Within r²SCAN, CsCrS2 (space group No. 71) is found to have a theoretical Eg of 0.0 eV. Within HSE, SrCaSn2O6 (space group No. 31) is found to have a theoretical minimum direct band gap of 3.847 eV. Br3F (space group No. 36) (at 2 GPa) was studied in LDA, where its theoretical Eg equals 1.3 eV. NbCo3Al2 (space group No. 123) was studied in r²SCAN, where its formation energy equals -0.4 eV atom⁻¹. Within HSE, SrHOF (space group No. 186) (+1.5% shear strain between [1-100] and [11-20]) is found to have a theoretical Eg of 6.5 eV. Within GGA-PBEsol, Hf2InC MAX phase is found to have a formation energy of -0.8 eV atom⁻¹. KPtH3 (space group P63/mmc) (on the lattice of KPdH3) was studied in HSE (remark: doubtful), where its DOS within ~0.2 eV of EF equals 0.070 states/eV per atom. Within MVS, Ag2HgSiSTe3 (space group No. 8) is found to have an electron effective mass m* of 0.21 m0.